Simulation summary

CH2CHCC on Mo(321) was studied in rev-vdW-DF2, where its nearest-neighbour C_ads–Mo_surf distance equals 2.04 Å, its nearest-neighbour H_ads–Mo_surf distance equals 2.16 Å, its maximum C–C bond distance in the adsorbate equals 1.46 Å and its max. C-H bond length (adsorbate) equals 1.13 Å.
Within r²SCAN, Zn on Al's site in CuAl2 in I4/mcm (remark: not checked against measurements) is found to have a defect formation energy relative to the lowest-energy Zn site at the Cu-rich limit where a native defect becomes spontaneous of 0.00 eV, a defect formation energy relative to the lowest-energy Zn site at the Al-rich limit where a native defect becomes spontaneous of 0.59 eV and a ΔE_f relative to the most stable Zn site (midpoint chemical potentials) of 0.00 eV.
Within r²SCAN, RhTi2 in I4/mmm (remark: not checked against measurements) is found to have an area fraction of open FS sheets of 100 %.
Within transition-state theory on rev-vdW-DF2//r²SCAN+rVV10, the reaction PH3 → PH2* + H* (opening one of the surface's Si-Si bonds) on Si(100)-(2×1):Cl with one Cl per dimer atom (cell footprint 1.18 nm², gas pressure set to 10 Pa) (remark: this method missed its lab check on sticking probabilities; with estimated vibrations) is found to have a log10[k(250 °C)/s⁻¹] for the adsorbed precursor state reacting of -6.2.
Within B2GP-PLYP-D3(BJ)//ωB97X-D3(BJ), gaseous Co(CO)(NO)(OH2) (name: aqua(carbonyl)(nitrosyl)cobalt) (remark: not checked against measurements; an electronic state is unsure) is found to have an adiabatic IE of 7.08 eV.
Within CCSD(T)//ωB97X-D3(BJ), the gas-phase ion-pair formation e⁻ + SnH3(vinyl) → SnH2(vinyl)⁺ + H⁻ + e⁻ (remark: not checked against measurements) is found to have a thermochemical threshold at 0 K of 9.51 eV.
the reaction Rh(cod)Cp(g) + 13/2 N2H4(g) → Rh(s) + 13 HCN(g) + 15 H2(g) (cod: 1,5-cyclooctadiene) was studied in optB88-vdW//rev-vdW-DF2 (remark: this method missed its lab check, putting depositions too far uphill), where its electronic energy change of the reaction, ΔE equals 14.09 eV, its reaction free energy at 200 °C with each gas at 1 bar equals -4.04 eV, its reaction free energy at 300 °C with each gas at 1 bar equals -6.95 eV and its reaction free energy at 400 °C with each gas at 1 bar equals -9.91 eV.
TiO2 in the rutile structure with Si occupying 1 of the Ti sites in 8 formula units (coherent (110) epitaxy on MoO2, no misfit relaxation, film symmetry Cm) was studied in r²SCAN+rVV10 (remark: not checked against measurements; for one orientation of the dopants), where its calculated E_g equals 2.6 eV.